{"formula": "NiPtCu8", "sg": "P4/m", "xc": "GGA-PBEsol", "isotropic aggregate VP [km s⁻¹]": 4.957, "aggregate shear-wave velocity VS [km s⁻¹]": 2.375, "Debye temperature derived from elastic moduli [K]": 350.9}
{"formula": "trigonal ordered CdSe0.5Te0.5", "sg": "#156", "xc": "B1WC", "calculated E_gap [eV]": 1.00}
{"formula": "rhombohedral Ga2N", "sg": "#166", "xc": "GFN1-xTB (tight binding)", "remark": "without LO-TO splitting", "top zone-centre optical mode [cm-1]": 232}
{"formula": "WC-type NbN", "sg": "P-6m2", "experiment": "NbN (phase not stated): resistivity = 58 μΩ cm", "xc": "GGA-PBEsol", "remark": "doubtful", "bulk resistivity at room temperature [uOhm cm]": 30.6}